1. amorphous In-Ga-Zn oxide (In:Ga:Zn = 3:1:2), Ga atom (bonded to 5 O and 1 H; to 5 O without the defect; 1.76 Å from the defect) at interstitial H (charge -1; as H on metal; nearest metals Zn at 1.7 Å, Ga at 1.8 Å, In at 2.6 Å, Ga at 3.2 Å and Zn at 3.2 Å): r2SCAN (remark: not checked against measurements; a learned potential made the glass; usually not the lowest form at this charge; without the cell's charged background, about 0.2 eV higher per unit of positive charge; with the core hole its sign may differ) initial-state contribution to the Ga 1s binding energy shift from the average over Ga atoms in the defect-free film -0.30 eV, initial-state Ga 1s core-level shift (CLS) from the same atom's binding energy in the pristine structure -0.25 eV
2. amorphous Ga-Zn-O with Ga:Zn = 5:1, Ga atom (bonded to 5 O; 3.88 Å from the defect) at an O vacancy holding one H (charge -1; as H on metal; the missing O was bonded to 2 Ga and 1 Zn; nearest metals Ga at 1.2 Å, Ga at 1.8 Å, Zn at 2.5 Å, Ga at 3.3 Å and Ga at 3.3 Å): r2SCAN (remark: not checked against measurements; a learned potential made the glass; metals trap two of the electrons, and in HSE06 such forms are almost never as stable as charge +1; without the cell's charged background, about 0.2 eV higher per unit of positive charge; with the core hole its sign may differ) initial-state contribution to the Ga 1s binding energy shift from the average over Ga atoms in the defect-free film -0.25 eV, initial-state Ga 1s core-level shift (CLS) from the same atom's binding energy in the pristine structure -0.20 eV
3. amorphous Ga-Zn-O with Ga:Zn = 2:1, Ga atom (bonded to 4 O; 2.76 Å from the defect) at an O vacancy (charge +2; the missing O was bonded to 3 Ga; nearest metals Ga at 2.2 Å, Ga at 2.2 Å, Ga at 2.8 Å, Ga at 3.3 Å and Zn at 3.4 Å): r2SCAN (remark: not checked against measurements; a learned potential made the glass; includes a lasting rearrangement of the glass; without the cell's charged background, about 0.2 eV higher per unit of positive charge; with the core hole its sign may differ) initial-state contribution to the Ga 1s binding energy shift from the average over Ga atoms in the defect-free film 0.37 eV, initial-state Ga 1s core-level shift (CLS) from the same atom's binding energy in the pristine structure 0.16 eV
4. amorphous InGaZnO_x (In/Ga/Zn molar ratio 2/3/1), Ga atom (bonded to 5 O; 3.59 Å from the defect) at an O vacancy holding one H (charge -1; as H on metal; the missing O was bonded to 1 In and 2 Ga; nearest metals Ga at 1.6 Å, Ga at 2.2 Å, In at 2.5 Å, Ga at 2.7 Å and Ga at 3.5 Å): r2SCAN (remark: not checked against measurements; a learned potential made the glass; it may ionize in a larger cell; metals trap two of the electrons, and in HSE06 such forms are almost never as stable as charge +1; without the cell's charged background, about 0.2 eV higher per unit of positive charge; with the core hole its sign may differ) initial-state contribution to the Ga 1s binding energy shift from the average over Ga atoms in the defect-free film -0.10 eV, initial-state Ga 1s core-level shift (CLS) from the same atom's binding energy in the pristine structure -0.21 eV
5. amorphous In-Ga-Zn oxide (In:Ga:Zn = 2:1:3), Ga atom (bonded to 4 O; 3.68 Å from the defect) at interstitial H (charge -1; as a hydroxyl; nearest metals Zn at 2.4 Å, Zn at 2.6 Å, In at 2.7 Å, In at 2.7 Å and Zn at 2.8 Å): r2SCAN (remark: not checked against measurements; a learned potential made the glass; it may ionize in a larger cell; metals trap two of the electrons, and in HSE06 such forms are almost never as stable as charge +1; includes a lasting rearrangement of the glass; without the cell's charged background, about 0.2 eV higher per unit of positive charge; with the core hole its sign may differ) initial-state contribution to the Ga 1s binding energy shift from the average over Ga atoms in the defect-free film 0.04 eV, initial-state Ga 1s core-level shift (CLS) from the same atom's binding energy in the pristine structure -0.09 eV
6. amorphous InGaZnO_x (In/Ga/Zn molar ratio 2/1/1), Ga atom (bonded to 5 O; 3.76 Å from the defect) at an O vacancy holding one H (charge +1; as H on metal; the missing O was bonded to 2 Ga and 1 Zn; nearest metals Ga at 1.8 Å, Zn at 1.9 Å, Ga at 2.6 Å, Ga at 2.7 Å and Ga at 3.7 Å): r2SCAN (remark: not checked against measurements; a learned potential made the glass; without the cell's charged background, about 0.2 eV higher per unit of positive charge; with the core hole its sign may differ) initial-state contribution to the Ga 1s binding energy shift from the average over Ga atoms in the defect-free film 0.21 eV, initial-state Ga 1s core-level shift (CLS) from the same atom's binding energy in the pristine structure 0.07 eV
7. amorphous Ga₂O₃ (a-Ga₂O₃), Ga atom (bonded to 5 O; 2.33 Å from the defect) at an O vacancy holding one H (charge +1; as H on metal; the missing O was bonded to 3 Ga; nearest metals Ga at 1.9 Å, Ga at 2.2 Å, Ga at 2.3 Å, Ga at 3.3 Å and Ga at 3.7 Å): r2SCAN (remark: not checked against measurements; a learned potential made the glass; without the cell's charged background, about 0.2 eV higher per unit of positive charge; with the core hole its sign may differ) initial-state contribution to the Ga 1s binding energy shift from the average over Ga atoms in the defect-free film 0.20 eV, initial-state Ga 1s core-level shift (CLS) from the same atom's binding energy in the pristine structure 0.21 eV
8. amorphous In-Ga oxide (In:Ga = 1:1), Ga atom (bonded to 5 O; 3.61 Å from the defect) at an O vacancy holding two H (charge 0; as two H on metals; the missing O was bonded to 1 In and 2 Ga; nearest metals Ga at 1.8 Å, In at 2.1 Å, Ga at 2.9 Å, Ga at 3.0 Å and Ga at 3.3 Å): r2SCAN (remark: not checked against measurements; a learned potential made the glass; includes a lasting rearrangement of the glass; with the core hole its sign may differ) initial-state contribution to the Ga 1s binding energy shift from the average over Ga atoms in the defect-free film -0.38 eV, initial-state Ga 1s core-level shift (CLS) from the same atom's binding energy in the pristine structure -0.20 eV
9. amorphous InGaZnO_x (In/Ga/Zn molar ratio 1/4/1), Ga atom (bonded to 4 O; 3.43 Å from the defect) at interstitial H (charge +1; as a hydroxyl; nearest metals Ga at 2.5 Å, Ga at 2.5 Å, Ga at 2.7 Å, Ga at 2.7 Å and Ga at 2.8 Å): r2SCAN (remark: not checked against measurements; a learned potential made the glass; without the cell's charged background, about 0.2 eV higher per unit of positive charge; with the core hole its sign may differ) initial-state contribution to the Ga 1s binding energy shift from the average over Ga atoms in the defect-free film -0.23 eV, initial-state Ga 1s core-level shift (CLS) from the same atom's binding energy in the pristine structure 0.08 eV
10. low-density amorphous structure of InGaZnO₄ at 5.53 grams per cubic centimetre, Ga atom (bonded to 4 O; 3.71 Å from the defect) at interstitial H (charge +1; as a hydroxyl; nearest metals Zn at 2.3 Å, Zn at 2.4 Å, In at 2.5 Å, Ga at 2.7 Å and Ga at 3.4 Å): r2SCAN (remark: not checked against measurements; a learned potential made the glass; without the cell's charged background, about 0.2 eV higher per unit of positive charge; with the core hole its sign may differ) initial-state contribution to the Ga 1s binding energy shift from the average over Ga atoms in the defect-free film -0.49 eV, initial-state Ga 1s core-level shift (CLS) from the same atom's binding energy in the pristine structure 0.02 eV
11. amorphous InGaZnO_x (In/Ga/Zn molar ratio 1/3/6), Ga atom (bonded to 5 O; to 4 O without the defect; 2.46 Å from the defect) at interstitial H (charge +1; as a hydroxyl; nearest metals Zn at 2.4 Å, Ga at 2.4 Å, Ga at 2.5 Å, Ga at 2.5 Å and Zn at 2.6 Å): r2SCAN (remark: not checked against measurements; a learned potential made the glass; includes a lasting rearrangement of the glass; without the cell's charged background, about 0.2 eV higher per unit of positive charge; with the core hole its sign may differ) initial-state contribution to the Ga 1s binding energy shift from the average over Ga atoms in the defect-free film -0.13 eV, initial-state Ga 1s core-level shift (CLS) from the same atom's binding energy in the pristine structure -0.18 eV
12. amorphous InGaZnO_x (In/Ga/Zn molar ratio 4/2/3), Ga atom (bonded to 4 O; 3.12 Å from the defect) at interstitial H (charge -1; as a hydroxyl; nearest metals Zn at 2.6 Å, In at 2.6 Å, In at 2.7 Å, Ga at 2.8 Å and Ga at 3.1 Å): r2SCAN (remark: not checked against measurements; a learned potential made the glass; it may ionize in a larger cell; metals trap two of the electrons, and in HSE06 such forms are almost never as stable as charge +1; without the cell's charged background, about 0.2 eV higher per unit of positive charge; with the core hole its sign may differ) initial-state contribution to the Ga 1s binding energy shift from the average over Ga atoms in the defect-free film -0.14 eV, initial-state Ga 1s core-level shift (CLS) from the same atom's binding energy in the pristine structure 0.10 eV